According to r2SCAN+rVV10, amorphous Se-As-Ge (23 at.% As and 11 at.% Ge, balance Se) (remark: a learned potential made the glass) has a density of 4.31 g/cm³.
According to r2SCAN, amorphous W3Zr (remark: a learned potential made the glass; some cells are partly ordered) has a density of 14.8 g/cm³.
According to r2SCAN+rVV10, amorphous zinc germanium oxide (Ge/(Zn+Ge) = 0.28) (remark: a learned potential made the glass) has a density of 5.12 g/cm³.
According to r2SCAN, amorphous lead tellurium oxide (Pb/(Pb+Te) = 0.4) (remark: a learned potential made the glass) has a static dielectric constant of 21.906.
According to r2SCAN+rVV10, amorphous aluminum lanthanum hafnium oxide (La/(Al+La+Hf) = 0.32, Hf/(Al+La+Hf) = 0.23) (remark: a learned potential made the glass) has a harmonic heat capacity (100 K) of 0.162 J/(g K), a harmonic heat capacity (150 K) of 0.241 J/(g K), a harmonic heat capacity (200 K) of 0.304 J/(g K), a harmonic heat capacity (250 K) of 0.352 J/(g K), a harmonic heat capacity (300 K) of 0.388 J/(g K) and a harmonic heat capacity (400 K) of 0.436 J/(g K).
According to r2SCAN, amorphous Ti-Zr-Ni (27 at.% Zr and 26 at.% Ni, balance Ti) (remark: a learned potential made the glass) has a harmonic heat capacity (100 K) of 0.253 J/(g K), a harmonic heat capacity (150 K) of 0.320 J/(g K), a harmonic heat capacity (200 K) of 0.351 J/(g K), a harmonic heat capacity (250 K) of 0.367 J/(g K), a harmonic heat capacity (300 K) of 0.377 J/(g K) and a harmonic heat capacity (400 K) of 0.386 J/(g K).
According to r2SCAN+rVV10, amorphous C:H (30 at.% H, ρ = 2.675 g/cm³) (remark: a learned potential made the glass; the glass is under strong stress; this method failed its lab check; its conductivities tend to be low) has a Allen-Feldman thermal conductivity (600 K) of 3.21 W/(m K).
According to r2SCAN+rVV10, amorphous As41Ge22S37 (remark: a learned potential made the glass; this method failed its lab check; its conductivities tend to be low) has a Allen-Feldman thermal conductivity at 300 K of 0.185 W/(m K) and a thermal diffusivity at 300 K of 0.125 mm²/s.
At the HSE06 level, a manganese-for-lanthanum substitution (MnLa) in amorphous La2O3 (remark: this method missed its lab check; a learned potential made the glass; only 3 of 6 sites gave a value) shows a standard deviation over sites of the vertical level above valence band (charge +1 to +2) of 0.20 eV and a standard deviation over sites of the vertical level above valence band (charge 0 to +1) of 0.06 eV.
According to r2SCAN, amorphous tin germanium indium oxide (Ge/(Sn+Ge+In) = 0.21, In/(Sn+Ge+In) = 0.15) (remark: a learned potential made the glass) has a static dielectric constant of 13.603.
According to r2SCAN, amorphous ITZO (Zn:Sn:In = 55:30:15) (remark: a learned potential made the glass) has a static dielectric constant of 13.609.
At the r2SCAN+rVV10 level, amorphous Al70Hf13Si9La8 oxynitride with 7% N (remark: a learned potential made the glass) shows a density of 4.41 g/cm³.
According to HSE06, H on N's site in amorphous Si3N4 (remark: this method missed its lab check in oxides; a learned potential made the glass) has a standard deviation over sites of the vertical level above valence band (charge +1 to +2) of 0.67 eV and a standard deviation over sites of the vertical level above valence band (charge +1 to 0) of 0.82 eV.
At the r2SCAN+rVV10 level, amorphous Hf73Al27 oxide (remark: a learned potential made the glass) shows a harmonic heat capacity (500 K) of 0.376 J/(g K) and a harmonic heat capacity (600 K) of 0.390 J/(g K).
According to r2SCAN+rVV10, amorphous aluminum tin indium gallium oxide (Sn/(Al+Sn+In+Ga) = 0.31, In/(Al+Sn+In+Ga) = 0.2, Ga/(Al+Sn+In+Ga) = 0.14) (remark: a learned potential made the glass) has a density of 5.37 g/cm³.
At the r2SCAN+rVV10 level, amorphous La58Hf42 oxide (remark: a learned potential made the glass) shows a density of 7.415 g/cm³, a Young's modulus of 96.160 GPa, a mean coordination of the cations of 6.507, a mean bond length of 2.339 Å and a formation energy of -3.744 eV/atom.